Au2Ag3Pd3In2 [Pm, monoclinic], Pm ordering, 42% unlike pairs; WC (remark: doubtful: it includes the strain energy of another functional's geometry); E_rel (reference: Pm ordering, 67% unlike pairs) -35.28 meV/atom
ordered Sn0.5Ge0.5Se0.25S0.5Te0.25 [Pm, monoclinic], Pm ordering, 44% unlike pairs; PBEsol; E_rel (reference: Pm ordering, 67% unlike pairs) -2.295 meV/atom